At the PBEsol + transition-state theory with r2SCAN vibrations level, an adsorbed Si atom on Si/Zr-terminated ZrSi(111) (CrB structure) (unreconstructed, termination with the lowest surface energy) (remark: the same calculation in r2SCAN missed its lab check on pure metals' adatoms; the path runs obliquely to this direction) shows a log10 D$_{defect}$ (cm²/s) at 300 °C, ∥ [1$\bar{1}$0] of -10.2, a log₁₀ δD (surface mass transport, cm³/s, 100 °C, along [1$\bar{1}$0], stoichiometric) of -26.6, a log₁₀ δD (surface mass transport, cm³/s, 300 °C, along [1$\bar{1}$0], stoichiometric) of -21.1 and a log₁₀ δD (surface mass transport, cm³/s, 400 °C, along [1$\bar{1}$0], stoichiometric) of -19.6.
According to PBEsol + transition-state theory with r2SCAN vibrations, the silicon self-interstitial in YSi (yttrium monosilicide) [Cmcm] (remark: the same calculation in r2SCAN missed its lab check on diffusion in compounds; a lower path may exist) has a lg D of the migrating defect in the [100] direction (a axis), D in cm² s⁻¹, 300 °C of -13.3.
At the RPBE + transition-state theory with r2SCAN vibrations level, interstitial Si in HfSi [Pnma] (remark: the same calculation in r2SCAN missed its lab check on diffusion in compounds) shows a lg D of the migrating defect in the [100] direction (a axis), D in cm² s⁻¹, 300 °C of -10.3.
At the RPBE + transition-state theory with r2SCAN vibrations level, Ru vacancy in Ru [P63/mmc] (remark: the same calculation in r2SCAN missed its lab check on diffusion in compounds, but not in pure metals) shows a base-10 logarithm of the point-defect diffusivity (cm²/s) at 300 °C for migration within the basal plane of -20.2.
At the RPBE + transition-state theory with r2SCAN vibrations level, a vacancy on the aluminum sublattice in ZrAl [Cmcm] (remark: the same calculation in r2SCAN missed its lab check on diffusion in compounds) shows a lg D of the migrating defect in the [100] direction (a axis), D in cm² s⁻¹, 300 °C of -17.9.
At the RPBE + transition-state theory with r2SCAN vibrations level, interstitial Si in ScSi [Cmcm] (remark: the same calculation in r2SCAN missed its lab check on diffusion in compounds; a lower path may exist) shows a lg D of the migrating defect in the [010] direction (b axis), D in cm² s⁻¹, 300 °C of -15.7.
At the PBEsol + transition-state theory with r2SCAN vibrations level, a vacancy on the silicon sublattice in Zr$_{2}$Si (dizirconium silicide) [I4/mcm] (remark: the same calculation in r2SCAN missed its lab check on diffusion in compounds) shows a lg D of the migrating defect in the [001] direction (c axis), D in cm² s⁻¹, 300 °C of -15.7.
At the r2SCAN + transition-state theory with r2SCAN vibrations level, a vacancy on the silicon sublattice in Mo$_{5}$Si$_{3}$ (pentamolybdenum trisilicide) [I4/mcm] (remark: this method missed its lab check on diffusion in compounds; a lower path may exist) shows a base-10 logarithm of the point-defect diffusivity (cm²/s) at 300 °C for migration within the basal plane of -49.5.
According to PBEsol + transition-state theory with r2SCAN vibrations, Al-Ca divacancy in Al2Ca [Fd-3m] (remark: the same calculation in r2SCAN missed its lab check on diffusion in compounds) has a log10 of the defect diffusion coefficient in cm²/s at 300 °C of -8.8.
According to RPBE + transition-state theory with r2SCAN vibrations, a vacancy on the gold sublattice in AuAl [P2$_{1}$/m] (angle between the a and c axes of 92°) (remark: the same calculation in r2SCAN missed its lab check on diffusion in compounds; a lower path may exist; the path runs obliquely to this direction) has a log D$_{defect}$ (D in cm²/s, base 10) at 300 °C across (100) of -10.5.
According to RPBE + transition-state theory with r2SCAN vibrations, an adatom of niobium on the C40 NbSi$_{2}$(10$\bar{1}$0) surface whose outermost layer is silicon (surface atoms repositioned to the most stable arrangement identified in the cell of the ideal termination) (remark: the same calculation in r2SCAN missed its lab check on pure metals' adatoms; its lowest form is Nb on Si's site plus Si adatom; a lower path may exist; may not be converged with the cell's size) has a log10 D$_{defect}$ (cm²/s) at 300 °C, ∥ [010] of -16.1, a log₁₀ δD (surface mass transport, cm³/s, 100 °C, along [010], stoichiometric) of -49.9, a log₁₀ δD (surface mass transport, cm³/s, 300 °C, along [010], stoichiometric) of -35.7 and a log₁₀ δD (surface mass transport, cm³/s, 400 °C, along [010], stoichiometric) of -31.8.
At the r2SCAN + transition-state theory with r2SCAN vibrations level, V_Ni-V_Si divacancy in NiSi (nickel monosilicide) [Pnma] (remark: this method missed its lab check on diffusion in compounds; a lower path may exist) shows a lg D of the migrating defect in the [001] direction (c axis), D in cm² s⁻¹, 300 °C of -11.2.
According to RPBE + transition-state theory with r2SCAN vibrations, V_Al-V_Ca divacancy in Al$_{4}$Ca [I4/mmm] (remark: the same calculation in r2SCAN missed its lab check on diffusion in compounds; a lower path may exist; an unusually small prefactor, for which the harmonic approximation is untested) has a base-10 logarithm of the point-defect diffusivity (cm²/s) at 300 °C for migration within the basal plane of -15.6.
At the PBEsol + transition-state theory with r2SCAN vibrations level, the Zr adatom on Al-terminated D023 Al3Zr(112) (ideal cut, lowest-energy termination) (remark: the same calculation in r2SCAN missed its lab check on pure metals' adatoms; a lower path may exist; uses lower magnetic states in which it wasn't relaxed) shows a log10 D of the defect itself, not weighted by its concentration, in cm²/s at 300 °C across [$\bar{1}$10] of -16.7, a log10 of the surface-layer thickness–diffusivity product for mass transport (δD, cm^3 s^-1), 100 °C, across [$\bar{1}$10], at exact stoichiometry of -58.5, a log10 of the surface-layer thickness–diffusivity product for mass transport (δD, cm^3 s^-1), 300 °C, across [$\bar{1}$10], at exact stoichiometry of -40.9 and a log10 of the surface-layer thickness–diffusivity product for mass transport (δD, cm^3 s^-1), 400 °C, across [$\bar{1}$10], at exact stoichiometry of -36.1.
According to PBEsol + transition-state theory with r2SCAN vibrations, Ti vacancy in TiSi2 [Fddd] (with a the shortest axis and c the longest) (remark: the same calculation in r2SCAN missed its lab check on diffusion in compounds) has a lg D of the migrating defect in the [100] direction (a axis), D in cm² s⁻¹, 300 °C of -34.4.
At the r2SCAN + transition-state theory with r2SCAN vibrations level, the Si adatom on Ni/Si-terminated fluorite NiSi2(331) (ideal cut, lowest-energy termination) (remark: this method missed its lab check on pure metals' adatoms; this ideal face wouldn't be stable in equilibrium) shows a log10 D of the defect itself, not weighted by its concentration, in cm²/s at 300 °C across [$\bar{1}$10] of -8.5.
At the PBEsol + transition-state theory with r2SCAN vibrations level, interstitial Re in Re2Al [I4/mmm] (remark: the same calculation in r2SCAN missed its lab check on diffusion in compounds; a lower path may exist) shows a lg D of the migrating defect in the [001] direction (c axis), D in cm² s⁻¹, 300 °C of -7.7.
At the r2SCAN + transition-state theory with r2SCAN vibrations level, the Al adatom on Al-terminated θ-CuAl2(211) (ideal cut, lowest-energy termination) (remark: this method missed its lab check on pure metals' adatoms; this ideal face wouldn't be stable in equilibrium) shows a log10 D$_{defect}$ (cm²/s) at 300 °C, ∥ [$\bar{1}$11] of -7.7.
At the RPBE + transition-state theory with r2SCAN vibrations level, the adatom in the W/bcc-W(110) system (ideal bulk termination) (remark: the same calculation in r2SCAN missed its lab check) shows a log10 D of the defect itself, not weighted by its concentration, in cm²/s at 300 °C across [001] of -10.7, a log10 of the mass-transport surface diffusion coefficient multiplied by layer thickness (δD, cm³/s) at 100 °C, ⊥ [001] of -37.6, a log10 of the mass-transport surface diffusion coefficient multiplied by layer thickness (δD, cm³/s) at 300 °C, ⊥ [001] of -27.9 and a log10 of the mass-transport surface diffusion coefficient multiplied by layer thickness (δD, cm³/s) at 400 °C, ⊥ [001] of -25.3.
According to PBEsol + transition-state theory with r2SCAN vibrations, atomic Ru adsorbed on the Al-terminated (100) facet of RuAl (structure type CsCl) (unreconstructed, termination with the lowest surface energy) (remark: the same calculation in r2SCAN missed its lab check on pure metals' adatoms; uses lower magnetic states in which it wasn't relaxed) has a log10 of the defect diffusion coefficient in cm²/s at 300 °C of -16.2, a log10(δD_s / cm³ s⁻¹) at 100 °C, stoichiometric crystal of -55.0, a log10(δD_s / cm³ s⁻¹) at 300 °C, stoichiometric crystal of -39.2 and a log10(δD_s / cm³ s⁻¹) at 400 °C, stoichiometric crystal of -34.8.
According to RPBE + transition-state theory with r2SCAN vibrations, an adatom of aluminum on the C2/m CuAl(001) surface with a top layer of both aluminum and copper (ideally cut slab, termination of lowest surface energy, bulk cell with β = 125°) (remark: the same calculation in r2SCAN missed its lab check on pure metals' adatoms) has a log10 D of the defect itself, not weighted by its concentration, in cm²/s at 300 °C across [0$\bar{1}$0] of -9.3, a log10 of the surface-layer thickness–diffusivity product for mass transport (δD, cm^3 s^-1), 100 °C, across [0$\bar{1}$0], at exact stoichiometry of -25.0, a log10 of the surface-layer thickness–diffusivity product for mass transport (δD, cm^3 s^-1), 300 °C, across [0$\bar{1}$0], at exact stoichiometry of -19.4 and a log10 of the surface-layer thickness–diffusivity product for mass transport (δD, cm^3 s^-1), 400 °C, across [0$\bar{1}$0], at exact stoichiometry of -17.9.
At the RPBE + transition-state theory with r2SCAN vibrations level, a vacant Al site on the Al-terminated (111) facet of Al$_{2}$Sc in the C15 structure (unreconstructed, termination with the lowest surface energy) (remark: the same calculation in r2SCAN missed its lab check on pure metals' adatoms) shows a log10 of the defect diffusion coefficient in cm²/s at 300 °C of -6.3, a log10(δD_s / cm³ s⁻¹) at 100 °C, stoichiometric crystal of -27.8, a log10(δD_s / cm³ s⁻¹) at 300 °C, stoichiometric crystal of -21.2 and a log10(δD_s / cm³ s⁻¹) at 400 °C, stoichiometric crystal of -19.3.
According to r2SCAN + transition-state theory with r2SCAN vibrations, V_Ca-V_Si divacancy in CaSi (calcium monosilicide) [Cmcm] (remark: this method missed its lab check on diffusion in compounds; a lower path may exist; uses lower magnetic states in which it wasn't relaxed) has a lg D of the migrating defect in the [010] direction (b axis), D in cm² s⁻¹, 300 °C of -21.6.
At the PBEsol + transition-state theory with r2SCAN vibrations level, the tantalum self-interstitial in TaSi$_{2}$ (tantalum disilicide) [P6$_{2}$22] (remark: the same calculation in r2SCAN missed its lab check on diffusion in compounds; a lower path may exist) shows a base-10 logarithm of the point-defect diffusivity (cm²/s) at 300 °C for migration within the basal plane of -8.8.
According to RPBE + transition-state theory with r2SCAN vibrations, the Ru-site vacancy at the Ru/Si-terminated surface of the CsCl-type RuSi(110) slab (ideal bulk termination) (remark: the same calculation in r2SCAN missed its lab check on pure metals' adatoms) has a log10 D of the defect itself, not weighted by its concentration, in cm²/s at 300 °C across [001] of -26.7, a log10 of the surface-layer thickness–diffusivity product for mass transport (δD, cm^3 s^-1), 100 °C, across [001], at exact stoichiometry of -52.4, a log10 of the surface-layer thickness–diffusivity product for mass transport (δD, cm^3 s^-1), 300 °C, across [001], at exact stoichiometry of -37.2 and a log10 of the surface-layer thickness–diffusivity product for mass transport (δD, cm^3 s^-1), 400 °C, across [001], at exact stoichiometry of -33.0.
According to RPBE + transition-state theory with r2SCAN vibrations, interstitial Al in PtAl2 [Fm-3m] (remark: the same calculation in r2SCAN missed its lab check on diffusion in compounds) has a log10 of the defect diffusion coefficient in cm²/s at 300 °C of -11.3.
According to PBEsol + transition-state theory with r2SCAN vibrations, the Al vacancy on Al/Cu-terminated D513 Cu2Al3(11-20) (ideal cut) (remark: the same calculation in r2SCAN missed its lab check on pure metals' adatoms; this ideal face wouldn't be stable in equilibrium) has a log10 D$_{defect}$ (cm²/s) at 300 °C, ∥ [001] of -8.5, a log₁₀ δD (surface mass transport, cm³/s, 100 °C, along [001], stoichiometric) of -33.2, a log₁₀ δD (surface mass transport, cm³/s, 300 °C, along [001], stoichiometric) of -25.0 and a log₁₀ δD (surface mass transport, cm³/s, 400 °C, along [001], stoichiometric) of -22.7.
According to r2SCAN + transition-state theory with r2SCAN vibrations, the Al vacancy on Al-terminated D022 Al3Nb(110) (ideal cut, lowest-energy termination) (remark: this method missed its lab check on pure metals' adatoms) has a log10 D of the defect itself, not weighted by its concentration, in cm²/s at 300 °C across [$\bar{1}$10] of -12.0, a log10 of the surface-layer thickness–diffusivity product for mass transport (δD, cm^3 s^-1), 100 °C, across [$\bar{1}$10], at exact stoichiometry of -44.0, a log10 of the surface-layer thickness–diffusivity product for mass transport (δD, cm^3 s^-1), 300 °C, across [$\bar{1}$10], at exact stoichiometry of -31.8 and a log10 of the surface-layer thickness–diffusivity product for mass transport (δD, cm^3 s^-1), 400 °C, across [$\bar{1}$10], at exact stoichiometry of -28.4.
According to r2SCAN + transition-state theory with r2SCAN vibrations, interstitial Al in Al3V [I4/mmm] (D022 structure) (remark: this method missed its lab check on diffusion in compounds; uses lower magnetic states in which it wasn't relaxed) has a base-10 logarithm of the point-defect diffusivity (cm²/s) at 300 °C for migration within the basal plane of -9.8.
According to RPBE + transition-state theory with r2SCAN vibrations, the Ir(331) surface vacancy (fcc) (ideal bulk termination) (remark: the same calculation in r2SCAN missed its lab check on pure metals' adatoms) has a log10 D of the defect itself, not weighted by its concentration, in cm²/s at 300 °C across [$\bar{1}$10] of -18.1, a log10 of the mass-transport surface diffusion coefficient multiplied by layer thickness (δD, cm³/s) at 100 °C, ⊥ [$\bar{1}$10] of -45.0, a log10 of the mass-transport surface diffusion coefficient multiplied by layer thickness (δD, cm³/s) at 300 °C, ⊥ [$\bar{1}$10] of -32.2 and a log10 of the mass-transport surface diffusion coefficient multiplied by layer thickness (δD, cm³/s) at 400 °C, ⊥ [$\bar{1}$10] of -28.6.
At the RPBE + transition-state theory with r2SCAN vibrations level, Ti_Si-V_Si pair in TiSi (titanium monosilicide) [Pnma] (remark: the same calculation in r2SCAN missed its lab check on diffusion in compounds; a lower path may exist; uses lower magnetic states in which it wasn't relaxed) shows a lg D of the migrating defect in the [100] direction (a axis), D in cm² s⁻¹, 300 °C of -24.9.
At the r2SCAN + transition-state theory with r2SCAN vibrations level, Hf_Si-V_Si pair in Hf$_{2}$Si (dihafnium silicide) [I4/mcm] (remark: this method missed its lab check on diffusion in compounds) shows a lg D of the migrating defect in the [001] direction (c axis), D in cm² s⁻¹, 300 °C of -23.2.